Simulation summary

Crystal & Symmetry & System & Functional & Ionization potential (IP) [eV] \\
\hline
BaYNO & Pca2$_{1}$ & (100) surface plane, 3.6 Å thick film & HISS & 3.22 \\
Ca$_{2}$PbBr$_{6}$ & P$\bar{3}$1m & (10$\bar{1}$1) surface plane, 9.0 Å thick film & r²SCAN & 7.14 \\